a KCl(100) (Fm3̄m)/PbSe(100) (Fm3̄m) heterostructure, coincidence cell 2 was studied in r2SCAN+rVV10 with HSE06 band edges, where its barrier height for holes going from KCl to PbSe equals -2.89 eV and its barrier height for electrons going from PbSe to KCl equals 3.40 eV. Pnma LaInO3(100) on Fm-3m PbTe(110) was studied in r2SCAN+rVV10 with HSE06 band edges, where its barrier height for holes going from LaInO₃ to PbTe equals -2.57 eV and its barrier height for electrons going from PbTe to LaInO₃ equals 1.40 eV. Within r2SCAN+rVV10 with HSE06 band edges, a MgO(100) (Fm3̄m)/Sm₂O₂Te(103) (I4/mmm) heterostructure (remark: 4f levels left out) is found to have a barrier height for holes going from MgO to Sm₂O₂Te of -2.63 eV and a barrier height for electrons going from Sm₂O₂Te to MgO of 2.04 eV. Within r2SCAN+rVV10 with HSE06 band edges, P-421m AgYTe2(001) on P42/nmc HfO2(001) is found to have a barrier height for holes going from AgYTe₂ to HfO₂ of 3.94 eV and a barrier height for electrons going from HfO₂ to AgYTe₂ of -0.932 eV. a Li₂S(111) (Fm3̄m)/Ta₃N₅(001) (Cmcm) heterostructure was studied in r2SCAN+rVV10 with HSE06 band edges, where its barrier height for holes going from Li₂S to Ta₃N₅ equals -0.780 eV and its barrier height for electrons going from Ta₃N₅ to Li₂S equals 1.31 eV. a PbTe(110) (Fm3̄m)/Ba₂ZnAs₂(010) (Ibam) heterostructure was studied in r2SCAN+rVV10 with HSE06 band edges, where its barrier height for holes going from PbTe to Ba₂ZnAs₂ equals -0.400 eV and its barrier height for electrons going from Ba₂ZnAs₂ to PbTe equals -1.13 eV. Within r2SCAN+rVV10 with HSE06 band edges, a Ca₃WO₆(101̄) (P2₁/c)/CdTe(110) (F4̄3m) heterostructure is found to have a barrier height for holes going from Ca₃WO₆ to CdTe of -2.61 eV and a barrier height for electrons going from CdTe to Ca₃WO₆ of 0.714 eV. Within r2SCAN+rVV10 with HSE06 band edges, a CaF₂(111) (Fm3̄m)/CaMg₂As₂(0001) (P3̄m1) heterostructure is found to have a barrier height for holes going from CaF₂ to CaMg₂As₂ of -6.82 eV and a barrier height for electrons going from CaMg₂As₂ to CaF₂ of 0.828 eV. a SrF₂(111) (Fm3̄m)/Ga₂Te₅(100) (I4/m) heterostructure was studied in r2SCAN+rVV10 with HSE06 band edges, where its barrier height for holes going from SrF₂ to Ga₂Te₅ equals -3.59 eV and its barrier height for electrons going from Ga₂Te₅ to SrF₂ equals 3.99 eV. Within r2SCAN+rVV10 with HSE06 band edges, a BaSe(100) (Fm3̄m)/PbTe(100) (Fm3̄m) heterostructure is found to have a barrier height for holes going from BaSe to PbTe of -1.24 eV and a barrier height for electrons going from PbTe to BaSe of 1.05 eV. Within r2SCAN+rVV10 with HSE06 band edges, Pmc21 AlGaN2(110) [wurtzite (10-10)] on Pmn21 Cu2HgSiS4(110), fit 2 is found to have a barrier height for holes going from AlGaN₂ to Cu₂HgSiS₄ of -0.997 eV and a barrier height for electrons going from Cu₂HgSiS₄ to AlGaN₂ of 1.75 eV. Within r2SCAN+rVV10 with HSE06 band edges, a ZnSe(110) (F4̄3m)/LaScO₃(001) (Pnma) heterostructure, coincidence cell 2 is found to have a barrier height for holes going from ZnSe to LaScO₃ of 1.62 eV and a barrier height for electrons going from LaScO₃ to ZnSe of -1.88 eV.